Simulation summary

Task: estimate the DFT (PBEsol) result for As₂BrIZn₄ [I-4].
Answer: bulk modulus 42 GPa

Task: estimate the HISS result for Bi₃BrI₂Sr₆ [C2/m].
Answer: bulk modulus 22 GPa

Q: What does EAM (force field) give for CuW₂ [P-3m1]?
A: The bulk modulus is 219 GPa.

Q: What does DFT (PBEsol) give for BaSiTe₃ [P-1]?
A: The bulk modulus is 17 GPa.

Q: What does HSE06 hybrid DFT give for MnNi₇ [Fm-3m]?
A: The bulk modulus is 157 GPa.

Task: estimate the PET-MAD-S 1.6+D3(BJ) (machine-learned potential) result for Cd5ZnSeS3Te2 [Cm].
Answer: bulk modulus 53 GPa

Q: What does PET-MAD-S 1.6 (machine-learned potential) give for Ti3NbCN3 [P4mm]?
A: The bulk modulus is 272 GPa.

Q: What does MACE-MPA-0 (machine-learned potential) give for Pb₂Si₅Sn [Cm]?
A: The bulk modulus is 53 GPa.

Q: What does SevenNet-0 (machine-learned potential) give for SnPb3O6 [R3]?
A: The bulk modulus is 32 GPa.

Q: What does rVV10 give for Pt₄S₃Se₃Te₂ [P3m1]?
A: The bulk modulus is 47 GPa.

Q: What does r2SCAN meta-GGA give for CuIr₃ [R-3m]?
A: The bulk modulus is 311 GPa.

Q: What does PET-OMat-S (machine-learned potential) give for CdPb₂STe₂ [P-3m1]?
A: The bulk modulus is 44 GPa.

Task: estimate the HSE06 hybrid DFT result for BaBiCaPb [Pmmm].
Answer: bulk modulus 32 GPa

Task: estimate the SevenNet-0 (machine-learned potential) result for BeCd₅S₄Se₂ [Pmm2].
Answer: bulk modulus 52 GPa

Task: estimate the DFT (PBEsol) result for CuInLa₂Si₂ [P-6m2].
Answer: bulk modulus 79 GPa

Task: estimate the PET-OMAD-S (machine-learned potential) result for Ta3MoSi2 [Cmmm].
Answer: bulk modulus 207 GPa